We ran PET-MAD on the Ba$_8$Nb$_7$O$_{24}$(10$\bar{1}$2) surface (P$\bar{3}$m1) and found that its adsorption energy of whole CH4 by a learned potential, which relaxed the structures is -0.58 eV.